{"formula": "hydroxylated monoclinic HfO2 (001) facet with 7.6 μ-OH groups per nm²", "case": "Cl atom (in AlCl2; bonded to Al, and to Hf of the surface; accepting an H bond from O) of reacted AlCl3 (split into AlCl2 (on Hf and O) and Cl (on Hf)), surface coverage 0.95 nm⁻²", "xc": "r2SCAN ΔSCF on r2SCAN+rVV10 geometries", "remark": "not checked against measurements; other products may be lower", "Cl 2p3/2 BE shift (reference: Cl attached to Al in AlCl3 vapor) [eV]": -2.53, "initial-state component of the Cl 2p3/2 binding energy shift with respect to Cl bound to Al in gaseous AlCl3 [eV]": -1.01, "screening contribution to the Cl 2p3/2 binding energy shift with respect to Cl bound to Al in gaseous AlCl3 [eV]": -1.52}
{"formula": "amorphous In-Ga oxide (In:Ga = 1:1)", "case": "O atom (bonded to 1 In and 2 Ga; 3.96 Å from the defect) at an O vacancy (charge +2; the missing O was bonded to 3 In; nearest metals In at 2.7 Å, In at 2.7 Å, Ga at 2.8 Å, In at 2.9 Å and In at 3.2 Å)", "xc": "LAK on r2SCAN geometries", "remark": "such values missed their lab check; a learned potential made the glass", "¹⁷O quadrupole coupling C_Q (eQV_zz/h) [MHz]": 5.52}
{"formula": "reaction Ru(CH2CHCHCH2)(PhEt)* → Ru(cyclo[C(CH2CH2)CHCHCHCHCH])(CH2CHCHCH2)* + H* on Ru(10-15) precovered with 1.2 PhEt per nm²", "case": "1.69 nm² cell, PhEt: ethylbenzene", "xc": "harmonic transition-state theory on optB88-vdW//rev-vdW-DF2", "remark": "the same calculation in rev-vdW-DF2 missed its lab check on clean surfaces' barriers; an adsorbate's ring lies on the surface, and has nearly left its metal; the barrier may be too high, as the path starts above the reactants' lowest state; may be too fast, as any rise to the separated fragments isn't counted", "log10 of the forward rate constant in s⁻¹ at 200 °C": 1.4, "log10 of the forward rate constant in s⁻¹ at 300 °C": 3.2, "log10 of the forward rate constant in s⁻¹ at 400 °C": 4.5}
{"formula": "Ta substituting for Co at the coincidence interface of Si-terminated CoSi2(111) with Ta-terminated WC-type TaN(0001)", "case": "solute in place of Co, 1.3 Å away from the interface plane, areal density one solute per 0.86 nm², 7:12 cell matching, rotation angle 10.9°, TaN in-plane strains of -2.2% and -2.2%", "xc": "r²SCAN", "remark": "not checked against measurements; an idealized interface, with no sites tried inside the TaN", "segregation energy from its most stable form, off the lattice sites beside an empty Co site, in bulk CoSi2 (negative if bound) [eV]": -0.78}
{"formula": "SiClI* dissociation to SiI* + Cl* over Si-terminated HfSi(210) (lattice constants b < c < a)", "xc": "rev-vdW-DF2", "remark": "this method missed its lab check", "transition-state energy relative to the adsorbed reactant [eV]": 0.11}
{"formula": "surface reaction SiH4_ads + I_ads → SiH3_ads + HI_ads on Si-terminated Mo5Si3(110)", "xc": "rev-vdW-DF2", "remark": "this method missed its lab check; the barrier may be too low, as DFT didn't follow the whole path; a much lower path may exist", "Ea relative to separately adsorbed reactants [eV]": 2.37}
{"formula": "the reaction AlH3(N(CH3)3)* → AlH2(N(CH3)3)* + H* on Al-terminated θ-CuAl2(001) precovered with 0.5 iPr-amd per nm²", "case": "1.83 nm² cell, iPr-amd: N,N'-diisopropylacetamidinate", "xc": "rev-vdW-DF2", "remark": "this method missed its lab check on clean surfaces' barriers; the clean surface's cell may differ in width", "change in transition-state energy from the clean surface, with both energies relative to the gas [eV]": 0.09}
{"formula": "Si dangling bond (backed by two O and one Si) with added SH near the interface of SiO2 on Si(001) (model 2)", "case": "0.9 angstroms inside the SiO2 (amorphous) from interface 1", "xc": "r²SCAN", "remark": "one site in one model; the defect moves or rebonds away from this site; the site was built around H, so may be tight; a lower structure may be missing; its depth differs with its charge; not checked against measurements", "passivation reaction energy (negative if exothermic) exchanging atoms with orthorhombic S8 and H2 molecules (Fermi level at mid-gap of Si) [eV]": -0.92, "passivation energy with H2S, releasing 1/2 H2 (negative if exothermic, Fermi level at Si midgap) [eV]": -0.64}
{"formula": "Al_Si at the coincidence-site-lattice interface between Si-terminated NiSi2(111) and N-terminated TiN(111)", "case": "Γ = 1/0.88 atoms/nm², 7:12 interface supercell, twisted by 10.9°, TiN lattice strained -2.8% and -2.8%", "xc": "PBEsol", "remark": "the same calculation in r2SCAN missed its lab check; an idealized interface, with no sites tried inside the TiN; the conductor would break within itself first; the fracture surfaces are metastable", "Δ(2γ_int) per solute atom in the Rice-Wang model, solute on the TiN fracture surface (negative = embrittling) [eV]": -0.46}
{"formula": "fluorinated (-111)-oriented slab of monoclinic HfO2 with 18.3 × 10¹⁴ fluorine atoms per cm²", "case": "reaction Hf* + F* + SiH4(g) → HfH* + SiH3F(g) at a top Hf atom (originally bonded to 6 F; already out on the surface, 6.3 Å from its lattice site), 1.31 nm² cell of a rebuilt version of the surface", "xc": "RPBE//r2SCAN+rVV10", "remark": "not checked against measurements; the surface has many rebuilt forms, and lower ones may exist; the surface is metastable, as it has a lower form", "ΔE_rxn for the ligand-uptake step [eV]": 1.83}
{"formula": "a-In–Ga–Zn–O with cation ratio In:Ga:Zn = 4:1:1", "case": "O atom (bonded to 1 In, 1 Ga and 1 Zn; 3.51 Å from the defect) at interstitial H (charge -1; as a hydroxyl; nearest metals Ga at 2.4 Å, In at 2.7 Å, In at 2.7 Å, In at 2.9 Å and In at 3.1 Å)", "xc": "r²SCAN", "remark": "such values missed their lab check; a learned potential made the glass; metals trap two of the electrons, and in HSE06 such forms are almost never as stable as charge +1; includes a lasting rearrangement of the glass", "¹⁷O quadrupole coupling C_Q (eQV_zz/h) [MHz]": 3.28, "EFG asymmetry parameter η": 0.57}
{"formula": "hexagonal boron nitride", "case": "oxygen-hydrogen pair (O(N)–H(i)), at the experimental lattice parameters, charge state 0", "xc": "r²SCAN", "remark": "such values missed their lab check", "N 1s binding-energy shift from the defect-free crystal in the initial-state approximation (average of 2 atoms 2.2 Å from the defect center) [eV]": -0.54, "N 1s binding-energy shift from the defect-free crystal in the initial-state approximation (average of 2 atoms 2.6 Å from the defect center) [eV]": 0.30, "N 1s binding-energy shift from the defect-free crystal in the initial-state approximation (average of 2 atoms 3.0 Å from the defect center) [eV]": 0.36, "N 1s binding energy shift relative to defect-free bulk in the initial-state approximation (single atom 3.2 Å from the defect centre) [eV]": -0.20}